Crystal & Space group & Case & Method & Remark & Result \\
\hline
MgTe2 (magnesium ditelluride) & #58 & (010) facet, thickness t = 14.1 Å & DFT (LDA) & - & ionization potential (IP) 4.92 eV \\
ReSTe & #2 & ultrathin sheet, 3-layer slab & rVV10 & - & cleavage energy 0.48 J m⁻² \\
Sc4ZrNi2Bi & #69 & Sn substituting for Bi, 1 in every 4 substituted & optPBE-vdW & doubtful: it includes the strain energy of another functional's geometry & energy of substitution -0.09 eV \\
Rh2PdPtO4 & P2/m & - & WC & - & average DOS within approximately ±0.4 eV of the Fermi level 0.252 states/eV per atom \\
ZrTiZn4 & F-43m & In substituting for Zn, 1 in 16 & PET-OMat-S (machine-learned potential) & - & energy of substitution 0.39 eV \\
Zr3Cr2N5 & #12 & - & DFT-PBEsol & - & magnetic moment 0.38 Bohr magnetons per atom \\
Nb3S4 & #176 & Te substituting for S (6-fold site), 1 in every 16 substituted & AM05 & - & average DOS within approximately ±0.4 eV of the Fermi level 0.462 states/eV per atom \\
(10-10)-oriented SrCa2O3 surface & #164 & thickness t = 6.0 Å & DFT-PBEsol & - & electron affinity 1.29 eV \\
Nb2CuC MAX phase & - & - & PET-OMat-S (machine-learned potential) & - & cell volume per atom 14.2 Å^3/atom \\
Fr2PtTe2 & #71 & neutral missing Fr atom, pure-element reservoirs, 35-atom supercell & r²SCAN+rVV10 & - & E_f 2.38 eV \\
SrGe2O5 & #2 & Sb substituting for Ge (site 1 of 3), 1 in every 8 substituted & hybrid DFT (HSE06) & - & calculated widest band gap in the vicinity of the Fermi level 3.312 eV; calculated energy of the lowest unoccupied state relative to the highest occupied state 0.000 eV \\
WSnS2Se2 & #187 & In substituting for Sn, 1 in every 4 substituted & BEEF-vdW & doubtful: it relaxed to a cell whose proportions differ from the given one's by over 8% & average DOS within approximately ±0.4 eV of the Fermi level 0.351 states/eV per atom \\
LaAlTaNbO8 & #3 & - & DFT (LDA) & doubtful & effective mass of electrons 4.69 m_e \\
FrSeO2F & P21/m & - & DFT-PBEsol & - & directional harmonic mean hole mass ⟨1/m_h*⟩⁻¹ 3.692 m_e; G_VRH 5.77 GPa; Young's modulus E in the Hill approximation 14.62 GPa; Hill-averaged Poisson ratio 0.267; longitudinal wave velocity of the polycrystalline aggregate 1.923 km s⁻¹ \\
(010)-oriented Mg5VO6 surface & #12 & thickness t = 9.0 Å & hybrid DFT (HSE06) & doubtful & magnetic moment 0.21 Bohr magnetons per atom \\
NbW3S4Te4 & #6 & As substituting for S (site 2 of 4), 1 in every 8 substituted & optB88-vdW & - & average DOS within approximately ±0.4 eV of the Fermi level 0.442 states/eV per atom \\